{"formula": "SiS2", "sg": "P-3m1", "case": "on the lattice of SiSe2", "xc": "HSE06+D3(BJ)", "threshold energy for strong absorption (10 per micrometer) [eV]": 4.114, "optical reflectivity at a wavelength of 589 nm [%]": 20.06, "refractive index at a wavelength of 589 nm": 2.623, "589 nm extinction coefficient": 0.000, "refractive index at a wavelength of 193 nm": 3.520, "193 nm extinction coefficient": 1.759}
{"formula": "Li2 Nb1 S4 V1", "sg": "P-6m2", "xc": "HSE06 hybrid DFT", "conduction-band effective mass [m₀]": 0.55}